SrB2PbO6 (R-3), -1.5% biaxial strain in the (0001) plane; MACE-MPA-0 (machine-learned potential); energy relative to the unstrained structure 3.550 meV atom⁻¹; direction-averaged in-plane stress σ_ip (positive for tension) -2.897 GPa
Ba2PtCu (R3m), -2.25% biaxial strain in the (0001) plane; PET-OMat-S (machine-learned potential); energy relative to the unstrained structure 9.020 meV atom⁻¹; direction-averaged in-plane stress σ_ip (positive for tension) -1.740 GPa
PdPtCu₂O₄ (P2/m, No. 10), under uniaxial strain of -3% in the [001] direction; r²SCAN (remark: doubtful); energy relative to the unstrained structure 6.937 meV atom⁻¹
CdZn₇O₈ (P3m1, No. 156), +1% isotropic strain within the (11-20) plane; PBEsol; energy relative to the unstrained structure 1.300 meV atom⁻¹; direction-averaged in-plane stress σ_ip (positive for tension) 1.824 GPa
C54 RuAl₂, under uniaxial strain of +2.4% in the [010] direction; PET-OMat-S+D3(BJ) (machine-learned potential); energy relative to the unstrained structure 6.428 meV atom⁻¹; uniaxial stress (+ tensile, − compressive) 6.143 GPa
Pt₃Pd₂In (Fddd, No. 70), (001) biaxial strain, ε_∥ = -3%, ε_⊥ = 0; PBEsol (remark: doubtful); energy relative to the unstrained structure 47.55 meV atom⁻¹
Pu₂Co (P-62m, No. 189), +3.6% isotropic strain within the (0001) plane; CHGNet 0.3.0 (machine-learned potential); energy relative to the unstrained structure 8.572 meV atom⁻¹; direction-averaged in-plane stress σ_ip (positive for tension) 1.054 GPa
Hf6VSb2 (P-62m), +3.6% shear strain between [1-100] and [0001]; MACE-MPA-0 (machine-learned potential); energy relative to the unstrained structure 6.044 meV atom⁻¹; shear stress 2.530 GPa